DFT results

Formula	Case	Method	Remark	Result
O vacancy close to the Si(001)/SiO2 interface	z = 3.1 Å into a-SiO2 (z = 0 at interface 2), bonding neighbors: 2 Si	HSE	one site in one model; one charge is only metastable; its rebonding leaves an atom further out short of a bond; the defect moves or rebonds away from this site; this method missed its lab check; includes rebonding	mass-weighted displacement ΔQ between charge states 0 and -2 12.5 amu^½ Å
entrance-channel complex for gas-phase formation of W(GeH2Cl)Cl4 from WCl5 and GeH2 by insertion	multiplicity = 2	r²SCAN-D4//ωB97X-D3(BJ)	not checked against measurements; strong spin-orbit coupling is left out	enthalpy relative to the separated reactants at 298 K -120.3 kJ mol⁻¹
CH3 on the Al/Co-terminated (110) surface of CoAl at an initial CH2CHCH2 coverage of 3.3 nm⁻²	surface cell area 0.91 nm²	RPBE//rev-vdW-DF2	the same calculation in rev-vdW-DF2 missed its lab check on clean surfaces	surface binding energy of the adsorbate, Eb (negative if bound) -1.60 eV; adsorption energy relative to that on the clean surface (positive = destabilized) 0.09 eV
c-boron nitride	O_N-S_N pair, charge 0, atom: B with 2 N at 1.51 Å, 1 B at 1.68 Å and 1 S at 1.92 Å, 1.9 Å from the defect	r²SCAN ΔSCF	such values missed their lab check, which had only other elements	change in boron 1s binding energy from its perfect-crystal value -1.83 eV; initial-state B 1s binding-energy shift with respect to the pristine crystal -1.43 eV; final-state term of the B 1s CLS (referenced to the defect-free bulk) -0.40 eV